Relaxed structures from a DFT study of these cases:
- solid V(C11H21Si2)2 (C11H21Si2 has SMILES C[Si](C)(C)c1cc[c-]([Si](C)(C)C)c1); molecular crystal
- gaseous V(C11H21Si2)2 (C11H21Si2 has SMILES C[Si](C)(C)c1cc[c-]([Si](C)(C)C)c1)

They can include metastable forms, forms that only their symmetry keeps from distorting, and reference structures, such as a clean host or a free molecule. Many lattices were held, and may come from another functional.

The crystal (V(C11H21Si2)2, net moment 6 μB), relaxed in rev-vdW-DF2 with the lattice free:
{"group": "C2/c", "cell": {"a": 12.613, "b": 17.624, "c": 12.597, "beta": 102.18}, "sites": [["C", "8f", 0.0281, 0.4085, 0.9308], ["C", "8f", 0.048, 0.2461, 0.1169], ["C", "8f", 0.0672, 0.3339, 0.9136], ["C", "8f", 0.0889, 0.4629, 0.8854], ["C", "8f", 0.1022, 0.1642, 0.9169], ["C", "8f", 0.105, 0.0047, 0.1379], ["C", "8f", 0.1283, 0.2248, 0.5865], ["C", "8f", 0.1536, 0.3449, 0.8566], ["C", "8f", 0.1678, 0.4242, 0.8378], ["C", "8f", 0.1956, 0.4332, 0.214], ["C", "8f", 0.2068, 0.0839, 0.3496], ["H", "8f", 0.0018, 0.2907, 0.3561], ["H", "8f", 0.0272, 0.1919, 0.1512], ["H", "8f", 0.0386, 0.4213, 0.5295], ["H", "8f", 0.0531, 0.0313, 0.6775], ["H", "8f", 0.0601, 0.0573, 0.1112], ["H", "8f", 0.0756, 0.4759, 0.383], ["H", "8f", 0.0801, 0.1081, 0.9439], ["H", "8f", 0.0881, 0.1632, 0.8274], ["H", "8f", 0.1153, 0.4429, 0.1612], ["H", "8f", 0.1179, 0.0253, 0.5649], ["H", "8f", 0.1335, 0.2592, 0.1526], ["H", "8f", 0.1428, 0.0558, 0.383], ["H", "8f", 0.1498, 0.2187, 0.6755], ["H", "8f", 0.1525, 0.1723, 0.5502], ["H", "8f", 0.1771, 0.2716, 0.5638], ["H", "8f", 0.1773, 0.141, 0.322], ["H", "8f", 0.185, 0.3961, 0.2816], ["H", "8f", 0.1897, 0.1722, 0.9495], ["H", "8f", 0.2004, 0.2994, 0.83], ["H", "8f", 0.2216, 0.4093, 0.5838], ["H", "8f", 0.2447, 0.402, 0.1661], ["Si", "8f", 0.0213, 0.2421, 0.964], ["Si", "8f", 0.2376, 0.0253, 0.2347], ["V", "4e", 0, 0.3891, 0.75]]}

A free molecule (22 C, 42 H, 4 Si and 1 V atoms, net moment 3 μB), relaxed in rev-vdW-DF2:
69
pbc="F F F"
H 1.91 -0.429 -3.651
H 1.811 -1.597 -4.992
H 2.556 -2.075 -3.451
H -1.153 0.078 -3.705
H -2.298 -1.279 -3.607
H -1.331 -1.042 -5.079
H -0.211 -3.937 -4.927
H -1.199 -4.22 -3.471
H 0.553 -4.515 -3.425
H -0.202 -0.802 3.92
H -1.855 -0.419 4.451
H -1.08 0.549 3.17
H -2.472 -4.082 2.34
H -2.747 -3.33 3.933
H -1.094 -3.735 3.409
H -3.521 -0.082 1.188
H -4.272 -0.958 2.541
H -4.024 -1.777 0.983
H 3.844 -1.334 0.778
H 5.326 -0.59 1.429
H 4.762 -0.167 -0.202
H 2.155 -0.385 3.205
H 2.141 1.327 3.685
H 3.6 0.347 3.946
H 5.356 2.361 2.359
H 3.919 3.387 2.113
H 4.876 2.851 0.714
H -2.647 1.675 -2.498
H -4.025 2.22 -1.516
H -3.135 0.742 -1.066
H -2.568 1.948 1.852
H -3.542 3.351 1.36
H -1.888 3.589 1.968
H -1.087 5.172 -0.564
H -2.748 5.013 -1.19
H -1.365 4.489 -2.181
H 2.135 -2.472 -0.814
H 1.26 -2.255 1.718
H 2.778 0.967 -1.638
H 0.368 1.756 -2.53
H -2.12 -1.495 -0.944
H 0.347 2.038 1.83
C 1.738 -1.488 -3.898
C -1.306 -0.977 -3.979
C -0.226 -3.848 -3.829
C -1.193 -0.47 3.571
C -2.07 -3.356 3.064
C -3.578 -1.06 1.691
C 4.426 -0.401 0.821
C 2.765 0.53 3.251
C 4.491 2.542 1.699
C -3.024 1.762 -1.466
C -2.524 2.929 1.355
C -1.759 4.529 -1.153
C 1.11 -2.25 -0.515
C 0.648 -2.127 0.824
C 1.953 1.312 -1.014
C 0.675 1.722 -1.484
C -1.121 -1.731 -0.578
C 0.671 1.869 0.802
C 0.016 -1.998 -1.412
C -0.751 -1.798 0.808
C 1.969 1.39 0.421
C -0.148 2.073 -0.36
Si 0.057 -2.069 -3.279
Si -1.892 -1.651 2.282
Si 3.41 1.007 1.549
Si -1.869 2.803 -0.405
V 0.42 -0.129 -0.21

A free molecule (22 C, 42 H, 4 Si and 1 V atoms, net moment 3 μB), relaxed in rev-vdW-DF2:
69
pbc="F F F"
H -3.449 0.906 1.561
H -3.534 2.585 0.982
H -4.161 2.171 2.593
H -2.362 4.319 3.946
H -1.74 4.781 2.341
H -0.608 4.329 3.635
H -0.378 1.309 4.536
H -1.506 0.117 3.846
H -2.111 1.403 4.921
H 3.078 0.306 -2.553
H 2.395 0.517 -4.182
H 1.552 -0.498 -2.982
H 1.727 4.38 -2.48
H 2.501 3.589 -3.878
H 3.193 3.401 -2.248
H -0.232 2.181 -4.565
H -0.96 3.04 -3.19
H -1.107 1.271 -3.313
H 3.263 -0.341 2.512
H 4.31 -1.683 3.038
H 2.628 -1.595 3.603
H 4.862 -2.26 -0.058
H 3.744 -0.943 -0.492
H 3.49 -2.579 -1.141
H 3.973 -4.525 1.883
H 2.608 -4.892 0.799
H 2.308 -4.546 2.516
H -3.957 -0.194 -0.627
H -4.21 -0.286 -2.384
H -2.853 0.664 -1.724
H -0.867 -2.808 -3.421
H -0.772 -1.031 -3.487
H -2.182 -1.873 -4.169
H -2.834 -4.239 -1.523
H -4.2 -3.372 -2.271
H -3.955 -3.304 -0.508
H 1.486 1.535 2.593
H 2.782 1.339 0.246
H 0.027 -1.727 2.881
H -2.286 -1.402 1.55
H -1.392 2.313 -0.599
H 0.846 -2.243 -1.379
C -3.357 1.958 1.871
C -1.59 4.098 3.192
C -1.39 1.178 4.119
C 2.136 0.426 -3.114
C 2.249 3.468 -2.812
C -0.428 2.12 -3.482
C 3.284 -1.419 2.735
C 3.805 -2.015 -0.249
C 2.928 -4.268 1.648
C -3.438 -0.26 -1.597
C -1.457 -1.88 -3.339
C -3.435 -3.317 -1.48
C 1.042 1.69 1.609
C 1.725 1.58 0.367
C -0.099 -1.81 1.801
C -1.321 -1.632 1.096
C -0.465 2.092 -0.07
C 0.326 -2.074 -0.435
C -0.338 2.004 1.357
C 0.796 1.827 -0.702
C 0.95 -2.082 0.857
C -1.076 -1.791 -0.311
Si -1.671 2.301 2.633
Si 1.184 1.94 -2.528
Si 2.743 -2.437 1.247
Si -2.348 -1.792 -1.683
V 0.127 -0.016 0.46
